First-principles data

compound	system	theory	remark	result
gas-phase reaction Hf(tBu)(OMe)3 → Hf(OMe)3 + tBu	-	ωB97M-V//PBE0-D3(BJ)	not checked against measurements	reaction enthalpy for bond cleavage at 298 K 274.9 kJ mol⁻¹; Gibbs free energy of reaction at 298 K and 1 bar 208 kJ mol⁻¹; Gibbs free energy of reaction at 500 K and 1 bar 161 kJ mol⁻¹; Gibbs free energy of reaction at 700 K and 1 bar 114 kJ mol⁻¹
the gas-phase reaction Sc(hmds)3 → Sc(hmds)2 + hmds	hmds: bis(trimethylsilyl)amido	PBE0-D3(BJ)	not checked against measurements	reaction enthalpy for bond cleavage at 298 K 464.8 kJ mol⁻¹; ΔS(298 K, 1 bar) for the reaction 255 J/(mol K)
the gas-phase reaction NbF5(thf) → NbF5 + THF	thf: tetrahydrofuran	ωB97M(2)//PBE0-D3(BJ)	not checked against measurements	reaction enthalpy for bond cleavage at 298 K 114.9 kJ mol⁻¹
the gas-phase reaction SiF3(OH) → SiF3 + OH	-	CCSD(T)//PBE0-D3(BJ)	not checked against measurements	reaction enthalpy for bond cleavage at 298 K 583.2 kJ mol⁻¹
gas-phase reaction InHF2 → InHF + F	-	ωB97M-V//PBE0-D3(BJ)	not checked against measurements	reaction enthalpy for bond cleavage at 298 K 467.6 kJ mol⁻¹; Gibbs free energy of reaction at 298 K and 1 bar 427 kJ mol⁻¹; Gibbs free energy of reaction at 500 K and 1 bar 399 kJ mol⁻¹; Gibbs free energy of reaction at 700 K and 1 bar 371 kJ mol⁻¹
gas-phase reaction Sc(iBu)3 → Sc(iBu)2 + iBu	-	PBE0-D3(BJ)	not checked against measurements	reaction enthalpy for bond cleavage at 298 K 283.9 kJ mol⁻¹; ΔS(298 K, 1 bar) for the reaction 201 J/(mol K)
gas-phase reaction WI6 → WI5 + I	-	ωB97M-V//PBE0-D3(BJ)	unsure, as CCSD(T) disagrees	reaction enthalpy for bond cleavage at 298 K 0.1 kJ mol⁻¹; Gibbs free energy of reaction at 298 K and 1 bar -47 kJ mol⁻¹; Gibbs free energy of reaction at 500 K and 1 bar -80 kJ mol⁻¹; Gibbs free energy of reaction at 700 K and 1 bar -114 kJ mol⁻¹
the gas-phase reaction Co(CO)4 → Co(CO)3 + CO	-	ωB97M-V//PBE0-D3(BJ)	this method missed its lab check; unsure, as CCSD(T) disagrees	reaction enthalpy for bond cleavage at 298 K 104.3 kJ mol⁻¹; Gibbs free energy of reaction at 298 K and 1 bar 60 kJ mol⁻¹; Gibbs free energy of reaction at 500 K and 1 bar 29 kJ mol⁻¹; Gibbs free energy of reaction at 700 K and 1 bar -2 kJ mol⁻¹
gas-phase reaction GeCl3(OiPr) → GeCl3 + OiPr	-	ωB97M-V//PBE0-D3(BJ)	not checked against measurements	reaction enthalpy for bond cleavage at 298 K 358.8 kJ mol⁻¹; Gibbs free energy of reaction at 298 K and 1 bar 303 kJ mol⁻¹; Gibbs free energy of reaction at 500 K and 1 bar 263 kJ mol⁻¹; Gibbs free energy of reaction at 700 K and 1 bar 223 kJ mol⁻¹
gas-phase reaction HfCl4(PMe3) → HfCl4 + PMe3	-	ωB97M(2)//PBE0-D3(BJ)	not checked against measurements	reaction enthalpy for bond cleavage at 298 K 101.3 kJ mol⁻¹
gas-phase reaction NiCl2(cod) → NiCl(cod) + Cl	cod: 1,5-cyclooctadiene	r2SCAN-D4//PBE0-D3(BJ)	a ground state's spin is unsure	reaction enthalpy for bond cleavage at 298 K 253.0 kJ mol⁻¹
gas-phase reaction LaCp2(NMe2) → LaCp2 + NMe2	-	PBE0-D3(BJ)	not checked against measurements	reaction enthalpy for bond cleavage at 298 K 321.0 kJ mol⁻¹; ΔS(298 K, 1 bar) for the reaction 169 J/(mol K)
gas-phase reaction SiCl3(NEt2) → SiCl3 + NEt2	-	r2SCAN-D4//PBE0-D3(BJ)	not checked against measurements	reaction enthalpy for bond cleavage at 298 K 365.9 kJ mol⁻¹
gas-phase reaction PMe2 → PMe + Me	-	ωB97M(2)//PBE0-D3(BJ)	-	reaction enthalpy for bond cleavage at 298 K 287.2 kJ mol⁻¹
gas-phase reaction Ti(NMe2)3(NC4H8) → Ti(NMe2)3 + NC4H8	NC4H8: pyrrolidino	ωB97M-V//PBE0-D3(BJ)	not checked against measurements; unsure, as CCSD(T) disagrees	reaction enthalpy for bond cleavage at 298 K 312.0 kJ mol⁻¹; Gibbs free energy of reaction at 298 K and 1 bar 259 kJ mol⁻¹; Gibbs free energy of reaction at 500 K and 1 bar 220 kJ mol⁻¹; Gibbs free energy of reaction at 700 K and 1 bar 181 kJ mol⁻¹
gas-phase reaction IrCp(vtms)(CO) → IrCp(CO) + SiMe3(vinyl)	vtms: vinyltrimethylsilane	PBE0-D3(BJ)	not checked against measurements; a ground state's spin is unsure	reaction enthalpy for bond cleavage at 298 K 262.2 kJ mol⁻¹; ΔS(298 K, 1 bar) for the reaction 216 J/(mol K)
the gas-phase reaction WO2F2 → WOF2 + O	-	ωB97M(2)//PBE0-D3(BJ)	not checked against measurements	reaction enthalpy for bond cleavage at 298 K 686.1 kJ mol⁻¹
gas-phase reaction HfCl4(NH2Me) → HfCl4 + MeNH2	-	r2SCAN-D4//PBE0-D3(BJ)	not checked against measurements	reaction enthalpy for bond cleavage at 298 K 103.5 kJ mol⁻¹
gas-phase reaction ReI → Re + I	-	r2SCAN-D4//PBE0-D3(BJ)	a ground state's spin is unsure	reaction enthalpy for bond cleavage at 298 K 243.2 kJ mol⁻¹
the gas-phase reaction ZrCl3(Me-amd) → ZrCl3 + Me-amd	Me-amd: N,N'-dimethylacetamidinato	r2SCAN-D4//PBE0-D3(BJ)	not checked against measurements	reaction enthalpy for bond cleavage at 298 K 437.8 kJ mol⁻¹
the gas-phase reaction Cu(hfac)2(PH3) → Cu(hfac)2 + PH3	hfac: hexafluoroacetylacetonato	ωB97M(2)//PBE0-D3(BJ)	this method missed its lab check	reaction enthalpy for bond cleavage at 298 K 25.8 kJ mol⁻¹
gas-phase reaction ZnH(SiMe3) → ZnH + SiMe3	-	PBE0-D3(BJ)	-	reaction enthalpy for bond cleavage at 298 K 267.4 kJ mol⁻¹; ΔS(298 K, 1 bar) for the reaction 154 J/(mol K)
gas-phase reaction Hf(OtBu)4 → Hf(OtBu)3 + OtBu	-	r2SCAN-D4//PBE0-D3(BJ)	not checked against measurements	reaction enthalpy for bond cleavage at 298 K 475.2 kJ mol⁻¹
the gas-phase reaction AsMe → As + Me	-	r2SCAN-D4//PBE0-D3(BJ)	-	reaction enthalpy for bond cleavage at 298 K 229.6 kJ mol⁻¹
the gas-phase reaction TiHCl3 → TiCl3 + H	-	ωB97M-V//PBE0-D3(BJ)	not checked against measurements	reaction enthalpy for bond cleavage at 298 K 200.9 kJ mol⁻¹; Gibbs free energy of reaction at 298 K and 1 bar 167 kJ mol⁻¹; Gibbs free energy of reaction at 500 K and 1 bar 145 kJ mol⁻¹; Gibbs free energy of reaction at 700 K and 1 bar 122 kJ mol⁻¹
the gas-phase reaction ZrCl(NH2)3 → Zr(NH2)3 + Cl	-	ωB97M(2)//PBE0-D3(BJ)	not checked against measurements	reaction enthalpy for bond cleavage at 298 K 507.8 kJ mol⁻¹
gas-phase reaction ZnMe(CH2Ph) → ZnMe + CH2Ph	-	ωB97M(2)//PBE0-D3(BJ)	the same calculation in ωB97M-V missed its lab check	reaction enthalpy for bond cleavage at 298 K 262.7 kJ mol⁻¹
gas-phase reaction Al(nBu)Cl2 → AlCl2 + nBu	-	r2SCAN-D4//PBE0-D3(BJ)	not checked against measurements	reaction enthalpy for bond cleavage at 298 K 307.0 kJ mol⁻¹
gas-phase reaction Zn(dmamp)2 → Zn(dmamp) + dmamp	dmamp: 1-dimethylamino-2-methyl-2-propoxo	ωB97M(2)//PBE0-D3(BJ)	not checked against measurements	reaction enthalpy for bond cleavage at 298 K 428.7 kJ mol⁻¹
gas-phase reaction LuH3 → LuH2 + H	-	ωB97M(2)//PBE0-D3(BJ)	not checked against measurements	reaction enthalpy for bond cleavage at 298 K 293.6 kJ mol⁻¹
gas-phase reaction SnH3(OSiMe3) → SnH3 + OSiMe3	-	ωB97M-V//PBE0-D3(BJ)	not checked against measurements	reaction enthalpy for bond cleavage at 298 K 393.4 kJ mol⁻¹; Gibbs free energy of reaction at 298 K and 1 bar 347 kJ mol⁻¹; Gibbs free energy of reaction at 500 K and 1 bar 313 kJ mol⁻¹; Gibbs free energy of reaction at 700 K and 1 bar 280 kJ mol⁻¹
gas-phase reaction Si(SH)4 → Si(SH)3 + SH	-	ωB97M-V//PBE0-D3(BJ)	not checked against measurements	reaction enthalpy for bond cleavage at 298 K 367.3 kJ mol⁻¹; Gibbs free energy of reaction at 298 K and 1 bar 318 kJ mol⁻¹; Gibbs free energy of reaction at 500 K and 1 bar 285 kJ mol⁻¹; Gibbs free energy of reaction at 700 K and 1 bar 252 kJ mol⁻¹